amorphous InGaZnO4 (cooled at 3 K/ps), O atom (of a hydroxyl; neighbours Zn at 2.13 Å (which has 5 O), In at 2.21 Å (5 O), In at 2.49 Å (6 O); H at 0.970 Å; 0.97 Å from the defect) at interstitial H (charge +1; as a hydroxyl; nearest metals Zn at 2.4 Å, Zn at 2.5 Å, In at 2.6 Å, In at 2.8 Å and Ga at 3.3 Å), 1 eV broadening, energy scale calibrated to ZnO's measured peak
functional: r2SCAN with a full core hole
remark: not checked against measurements; a learned potential made the glass
absolute height of the 1st of 2 peaks in the oxygen K-edge absorption spectrum: 1.34 Mb
O K-edge XAS peak cross-section (peak 2 of 2): 0.82 Mb

GeCl₄ on the bare (101) surface of anatase TiO₂, coverage 0.86 per nm², reacted: split into GeCl3 (on O and Ti) and Cl (on Ti), 1 Ge-Cl bond opened
functional: r2SCAN+rVV10
remark: not checked against measurements; other products may be lower
reactive adsorption energy relative to the gas-phase molecule (negative = exothermic): -1.26 eV

Sc2MgGa2 in P4/mbm, r2SCAN structure
functional: r2SCAN + spin-orbit coupling + Boltzmann transport with a constant relaxation time
remark: the same calculation in r2SCAN missed its lab check on Hall coefficients for a constant mean free path
ordinary R_H (B ∥ a, B → 0, 295 K): 2.73 ×10⁻¹⁰ m³/C
295 K low-field ordinary Hall coefficient (B along c, electrons negative, holes positive): -1.41 ×10⁻¹⁰ m³/C
direction-averaged ordinary low-field Hall coefficient R_H at 295 K (negative for electrons): 1.35 ×10⁻¹⁰ m³/C

free-standing (100) slab of polar orthorhombic (Pca21) ZrO₂ with 4 cation layers, polar axis: c, surface substitution: one O by 2 F, substitutions per face: 2, cell area: 26 Å²
functional: r2SCAN+rVV10
remark: not checked against measurements; the k-mesh can miss a band edge
bulk-referenced electron affinity (average of the two surfaces): 5.00 eV

breaking of the Si-N bond of the SiN_x model cluster Si(NH₂)F₂-NH₂ by the HF/H₃O⁺ pair in water, associative route in 1 M pre-associated etchant with 3 extra explicit solvent waters
functional: ωB97M-V/SMD//B3LYP-D4
remark: this method missed its lab check
electronic energy of the reactant complex relative to the isolated reactants: -47.3 kJ/mol
TS1 electronic energy relative to infinitely separated reactants (Si-F bond forming, H transferring): -44.7 kJ/mol
electronic energy of intermediate 1 (adduct) referenced to the infinitely separated reactants: -134.9 kJ/mol
electronic energy of the addition intermediate Int2 relative to the separated-reactant asymptote: -136.5 kJ/mol
relative electronic energy of TS2 (H transfer, separated reactants as zero): -128.7 kJ/mol
electronic energy ΔE of the third reaction intermediate (adduct) measured from the separated reactants: -165.8 kJ/mol

molybdenum phosphide in P6̄m2, hexagonal, freestanding 1.12 nm (101̄0) film, 8 atomic layers thick, inequivalent surfaces, P termination on top, current in the [0001] direction at 300 K
functional: PBEsol + non-self-consistent spin-orbit coupling on rescaled r2SCAN geometries
remark: not checked against measurements
width-normalised ballistic conductance for a chemical potential shift of -0.2 eV: 9.26 G₀/nm
width-normalised ballistic conductance for a chemical potential shift of -0.1 eV: 8.12 G₀/nm
width-normalised ballistic conductance for a chemical potential shift of +0.1 eV: 8.43 G₀/nm
width-normalised ballistic conductance for a chemical potential shift of +0.2 eV: 7.61 G₀/nm

amorphous In-Ga-Zn-O (In:Ga:Zn = 2:1:2), O atom (bonded to 1 In and 3 Zn; 3.50 Å from the defect) at an O vacancy holding two H (charge 0; as two H on metals; the missing O was bonded to 1 In, 1 Ga and 2 Zn; nearest metals Zn at 2.0 Å, Zn at 2.0 Å, Ga at 2.5 Å, In at 2.8 Å and Zn at 3.1 Å)
functional: HSE06 on r2SCAN geometries
remark: such values missed their lab check; a learned potential made the glass; includes a lasting rearrangement of the glass
¹⁷O quadrupolar coupling constant C_Q: 1.75 MHz

an extra Ba atom in hydrogenated amorphous silicon nitride (SiN:H) with 20% H, mean over cells' lowest sites
functional: r²SCAN
remark: not checked against measurements; the glass is a bond-switching model; the guest binds to a flaw of the glass in some cells
transition level (+2/0) above E_v: 1.75 eV

aluminum arsenide, interstitial iron atom, neutral defect with 2 unpaired electrons, concentration 1 × 10²⁰ cm⁻³
functional: r2SCAN + T-matrix and Boltzmann transport
remark: this method missed its lab check; leaves out scattering by the defect's spin or reorientation
k_L (T = 300 K, boundary scattering length 20 nm): 7.83 W/m-K
k_L (T = 300 K, boundary scattering length 100 nm): 18.2 W/m-K
k_L (T = 300 K, boundary scattering length 1000 nm): 34.6 W/m-K

non-crystalline SiO₂ layer over a non-crystalline InGaZnO₄ underlayer, In atom (bonded to 4 O at 1.95 to 2.19 Å; 3.0 Å from the defect's centre; 0.4 Å into the amorphous SiO2 from the interface) at an O vacancy with added F (charge +1; 1.3 Å into the amorphous InGaZnO4 from the interface) in a stack
functional: HSE06
remark: one small model of the interface; includes a wider rearrangement of the stack
ground-state intrinsic atomic orbital (IAO) charge on the indium atom: 1.35 e

amorphous Al₂O₃ surface bearing 7.2 OH groups per nm², reaction Hf(NEtMe)4 → HfC12H32N4(H)* (in which the surface's O-H bond parts, with what it took from the surface in brackets; Hf(NEtMe)4 = tetrakis(ethylmethylamido)hafnium), 2.22 nm² periodic slab model
functional: r2SCAN+rVV10
remark: not checked against measurements; one patch of a glass that a learned potential made; the slab has a lower form
ΔE, separated reactants → adsorbed products: -2.46 eV

Cu substituting for Ru at the Σ5 (310)[001] symmetric tilt grain boundary in CsCl-type RuAl, 1.18 solute atoms per nm²
functional: RPBE
remark: not checked against measurements; the solute's site lies off the boundary plane; the functionals disagree on the sign
segregation energy relative to the equivalent site in bulk RuAl (negative if bound), most stable site: -0.05 eV

F/α-cristobalite SiO₂(101) at a coverage of 4.9 nm⁻², etch step (*O)2SiF2 + FNO(g) → (*O)SiF3 + *ONO (FNO breaking the Si-O back bond; once the site has reacted with 1 HF), lateral cell size: 1.63 nm²
functional: r2SCAN+rVV10
computed initial thin-slab band gap including surface states: 6.99 eV
computed energy gap E_g of the thin slab with its surface states after reaction, before product desorption: 3.37 eV

Sc-doped polar orthorhombic Hf₀.₅Zr₀.₅O₂ (Pca2₁) with Sc on 6.25% of cation sites and charge-compensating vacancies on 1.56% of O sites, -2% biaxial strain relative to the polar phase's (111) plane, lowest-energy orientation for this phase, one Hf₁₅Zr₁₅Sc₂O₆₃ SQS cell
functional: LDA
remark: not checked against measurements
relative energy with respect to the ferroelectric Pca2_1 film: -1.0 meV per formula unit

interstitial F in the subsurface of Si-terminated Mo₃Si(110), 1.5 F atoms/nm², lowest-energy site within 2.15 Å below the surface
functional: RPBE on rescaled rev-vdW-DF2 geometries
remark: the same calculation in rev-vdW-DF2 missed its lab check on pure metals
reaction energy for HF(g) → F(absorbed) + ½ H₂(g) (negative if exothermic): 4.57 eV
energy relative to adsorbed F: 5.54 eV

initially adsorbate-free monoclinic HfO₂(001) (restructured, HBr uptake of 5.7 molecules nm⁻²), reaction HBr(g) → HBr(surface, split or whole), in-plane supercell area: 1.05 nm2
functional: rev-vdW-DF2//r2SCAN+rVV10
remark: not checked against measurements; a rebuilt layer, which a real surface needn't reach
cumulative average reaction energy up to this coverage, starting from zero: -1.52 eV
mean energy change of the reaction on going from 2.8 nm⁻² to this coverage: -1.17 eV

fluorinated (111) surface of cubic bixbyite In₂O₃, 3.4 F atoms/nm², ligand transfer F* + HCl → Cl* + HF, which hands Cl to a top In atom (originally bonded to 3 O and 3 F), in-plane supercell area: 1.78 nm2
functional: rev-vdW-DF2//r2SCAN+rVV10
remark: r2SCAN+rVV10 missed its lab check on barriers; a barrierless path may exist
intrinsic activation energy (relative to the adsorbed reactant): 0.36 eV
relative energy of the transition state, with the separated reactants as zero: 0.20 eV
reverse barrier from the adsorbed products: 1.48 eV
E_a,overall (largest rise from any state to a later one, incl. desorption): 0.91 eV

β-gallium oxide in C2/m, monoclinic, tantalum replacing gallium, charge +2, on the Ga site with 6 O at 1.94 to 2.07 Å, atom: O with 2 Ga at 1.90 to 2.07 Å and 1 Ta at 1.92 Å, 1.9 Å from the defect
functional: PBEsol ΔSCF on r2SCAN geometries
remark: such values missed their lab check
O 1s BE shift referenced to the same crystallographic site in the pristine host: 1.42 eV
ΔE_B(O 1s) relative to the perfect-crystal O site average: 1.20 eV

gas-phase formation of NbHI₄ and BH₂I from NbI₅ and BH₃ via ligand exchange
functional: CCSD(T)//ωB97X-D3(BJ)
remark: not checked against measurements
enthalpy of reaction at 298 K: 10.3 kJ/mol

H/Si(001)-(2×1) with one subsurface Ge atom under the active site, reaction PH3(g) + H* → PH2* + H2(g) (exchange with a surface group; the two bonds swap partners) at a surface Si atom, 2.36 nm² simulation cell
functional: ωB97M-V//r2SCAN+rVV10 with a CCSD(T) cluster correction
remark: not checked against measurements
activation barrier from the adsorbed state: 2.54 eV
ΔE‡ measured from the infinitely separated reactants: 2.26 eV
reverse barrier from the adsorbed products: 2.55 eV
E_a,overall incl. desorption (largest energy increase from any state to a later one): 2.54 eV

ruthenium in Fm3̄m, cubic, Ir_Ru at the (111) intrinsic stacking fault
functional: r2SCAN (VASP)
net atomic charge of Ir from Bader analysis, site nearest the fault plane: -0.3 e
distance from Ir on the site closest to the fault plane to its nearest Ru neighbor: 2.632 Å
Ir off-site displacement (site nearest the fault plane): 0.01 Å
QTAIM charge of Ir at a site remote from the fault: -0.4 e
d_min(Ir–Ru) far from the fault: 2.687 Å
off-center displacement of Ir far from the fault: 0.00 Å

Si(100)-(2×1), with one F on each dimer atom, etch step (*Si)SiF3 + F2(g) → *SiF + SiF4(g) (F2 breaking the last Si-Si back bond; once the site has reacted with 2 F2), 1.18 nm² cell
functional: HSE06-D3(BJ)//r2SCAN+rVV10
remark: not checked against measurements
ΔE_rxn (separated reactants → separated products): -7.65 eV

an isolated pair of neutral He and Rh atoms, lowest electronic state found
functional: scalar-relativistic r2SCAN
excitation energy from the lowest to the next electron configuration found at 0.45 Å: 0.98 eV
excitation energy from the lowest to the next electron configuration found at 0.5 Å: 0.74 eV
excitation energy from the lowest to the next electron configuration found at 0.6 Å: 0.40 eV
excitation energy from the lowest to the next electron configuration found at 0.7 Å: 0.20 eV
excitation energy from the lowest to the next electron configuration found at 0.8 Å: 0.11 eV
excitation energy from the lowest to the next electron configuration found at 0.9 Å: 0.05 eV

gas-phase reaction Te(SiMe3)2 + H2O → Te(SiMe3)(OH) + SiHMe3
functional: ωB97M(2)//PBE0-D3(BJ)
remark: not checked against measurements
reaction enthalpy at 298 K: 140.8 kJ/mol